Calculated properties

At the r²SCAN level, a B_Ga-B_Ga pair in α-gallium mononitride (charge +1, C1 symmetry, local vibrational mode: the 4th highest of 13 found about its light atoms) (remark: further local modes may be missing) shows a share of the mode's kinetic energy (on an N 1.65 Å from the defect's B, the lower in share of 2 such) of 0.04, a share of the mode's kinetic energy (on an N 1.52 Å from the defect's B, the lower in share of 2 such) of 0.04 and an angle of the motion from the c axis (for the defect's B with the longer distance to its nearest N) of 68 degrees.